At the scalar-relativistic r2SCAN level, the La–Pb pair (neutral atoms, isolated) (lowest electronic state found, interaction energy divided by the bare nuclear Coulomb repulsion) (remark: not checked against measurements) shows a screening function (0.4 Å apart) of 0.0571, a screening function (0.45 Å apart) of 0.0452, a screening function (0.5 Å apart) of 0.0365, a screening function (0.6 Å apart) of 0.0241, a screening function (0.7 Å apart) of 0.0163 and a screening function (0.8 Å apart) of 0.0114.